DFT results

When BaSrAsI in No. 160 (+0.8% biaxial strain in the (11-20) plane) is calculated with HSE06 hybrid DFT (remark: without LO-TO splitting), the top zone-centre optical mode is 146 1/cm.
We ran DFT (PBEsol) on ordered NiS₀.₅Te₀.₅ in No. 115 (on the lattice of Cu2STe) and found that its calculated band gap E_g is 0.00 eV.
When ordered Sc₀.₅In₀.₅N in No. 65 is calculated with DFT (PBEsol), the E_f is -0.92 eV atom⁻¹.
We ran r2SCAN meta-GGA on In₅Ga₂N₇ in No. 119 and found that its wavenumber of the lowest-lying optical phonon at the Brillouin zone centre (negative if imaginary) is 63.78 1/cm.